DFT results

crystal & space group & case & theory & remark & result \\
\hline
Ta₂NbIn₂Se₆ & #155 & (101̄1) facet, 5.1-Å-thick slab & PBEsol & doubtful & work function 4.40 eV \\
Cs₂Sr₂AsBi & #99 & Ge-on-Bi substitution, substituted fraction x = 1/4 & MACE-MPA-0+D3(BJ) (machine-learned potential) & - & substitution energy 1.37 eV \\
NiSeS & - & N-on-S substitution in a sheet, 25% N substitution & r2SCAN & doubtful & work function 5.27 eV \\
WCo₂ & #227 & - & HISS & - & net magnetic moment 1.46 μB/atom \\
Mg3Pd3Ga2 & Cmcm & (010) surface, 9.9 Å film & PBEsol & - & work function 4.14 eV \\
CuAg₅As₂S₈ & #5 & - & r2SCAN & - & mean distance from Cu to its 4 nearest neighbours 2.293 Å; mean distance from Ag to its 4 nearest neighbours 2.547 Å \\
MnSbTe & - & neutral Sb vacancy in a sheet, 36-atom cell & PBEsol & - & height between the outermost atoms 3.749 Å; mean outward shift of the defect site's first shell of neighbours 0.126 Å; largest shift of a host atom 0.129 Å \\
CsOsNO3 & Pnma & (010) surface, 7.3 Å film & r2SCAN & - & electron affinity 3.84 eV \\
Cd₆STe₅ & #156 & neutral Cd vacancy defect (site 4 of 6), 36-atom supercell & PBEsol & doubtful & net spin moment of the cell 0.215 μB; largest spin moment on one atom 0.032 μB \\
PbO₂ & - & slab model of the (110) surface, roughly 9 Å in thickness, outermost O sites occupied by S & PBEsol & - & ionization energy 6.63 eV \\
K₂ZnSi₂O₆ & #20 & Br-on-O substitution (site 1 of 4), substituted fraction x = 1/24 & r2SCAN & - & lattice constant a 6.508 Å; lattice constant b 9.608 Å; lattice constant c 10.73 Å; mean distance from the doped site to its 2 nearest neighbours 2.511 Å; change in volume per atom 6.987 % \\
SrY₂Sn₉ & #123 & neutral Sn vacancy defect (site 3 of 4), 24 atoms per supercell, pure elements as reference & rSCAN & doubtful: it includes the strain energy of another functional's geometry & formation energy 0.55 eV \\
La₂CoNiO₆ & #148 & - & vdW-DF-cx & - & density of states within about 0.2 eV of the Fermi level 0.685 states/eV per atom; largest spin moment on one atom 1.054 μB \\
V₂Co₂Au & #127 & - & r2SCAN+rVV10 & - & density of states within about 0.4 eV of the Fermi level 0.919 states/eV per atom \\
BaIrPdIn2 & P4/nmm & - & vdW-DF2 & doubtful: it includes the strain energy of another functional's geometry & formation energy -0.44 eV/atom \\
fluorite-type CoSi₂ & #225 & Cr-on-Co substitution, substituted fraction x = 1/8 & HSE06 & - & substitution energy 2.75 eV \\
MnCo₃ & #139 & - & PBEsol & doubtful & formation energy 0.02 eV/atom \\
CaC12 & P6/mmm & sheet, 1 layer & r2SCAN+D3(BJ) & - & cleavage energy 0.42 J/m2 \\
ordered In₀.₂₅Ga₀.₅Al₀.₂₅As & #38 & Be-on-Al substitution, substituted fraction x = 1/4 & r2SCAN & - & lattice constant a 4.056 Å; lattice constant b 8.143 Å; lattice constant c 11.50 Å; mean distance from the doped site to its 4 nearest neighbours 2.320 Å; change in volume per atom -1.759 % \\
Sc₃Rh₄Ga & #166 & Al-on-Ga substitution, substituted fraction x = 1/4 & r2SCAN+rVV10 & - & density of states within about 0.4 eV of the Fermi level 0.299 states/eV per atom \\
ordered Ti₂Ta₀.₅Nb₀.₅P & #38 & - & PBEsol & - & bulk modulus 182 GPa \\
K₂SrZn₂S₄ & #12 & O-on-S substitution (3-fold site), substituted fraction x = 1/24 & r2SCAN & - & substitution energy -0.42 eV \\
A15 V₃Sb & - & Ga-on-Sb substitution, substituted fraction x = 1/8 & PET-OMat-S (machine-learned potential) & - & substitution energy 0.14 eV \\
Y₃InO & #194 & Se-on-O substitution, substituted fraction x = 1/6 & OFR2 & - & density of states within about 0.4 eV of the Fermi level 0.840 states/eV per atom \\
Zn3Se2Te & I-4m2 & - & Stillinger-Weber (force field) & - & lowest optical phonon at the zone centre (negative if imaginary) 85.89 cm⁻¹ \\
Ba₃RhC₃N₃ & #176 & B-on-C substitution, substituted fraction x = 1/12 & HSE06 & - & calculated widest gap near the Fermi level 0.495 eV; calculated gap between filled and empty levels 0.056 eV; net spin moment of the cell 1 μB; largest spin moment on one atom 0.087 μB \\
B19 TiPd & - & (100) facet, 9.1-Å-thick slab & HSE06 & - & work function 4.06 eV \\
NbMnRh₆ & #123 & - & r2SCAN+rVV10 & - & density of states within about 0.4 eV of the Fermi level 0.881 states/eV per atom; spin polarisation near the Fermi level 14.15 %; largest spin moment on one atom 3.947 μB \\
ZrNiSi₂ & #63 & (001) facet, 3.8-Å-thick slab & BEEF-vdW & - & density of states within about 0.2 eV of the Fermi level 0.666 states/eV per atom \\
Sn4Ge11Si & P3m1 & neutral Sn vacancy (site 4 of 4), 48-atom cell & r2SCAN & doubtful: a label or description may not fit the structure that was computed & density of states within about 0.4 eV of the Fermi level 0.142 states/eV per atom \\
Cs₂ScTlI₆ & #148 & Br-on-I substitution, substituted fraction x = 1/18 & HSE06 & doubtful: it includes the strain energy of another functional's geometry & substitution energy -0.62 eV \\
Ta3Cu2Al3 & P3m1 & - & r2SCAN & - & formation energy -0.03 eV/atom \\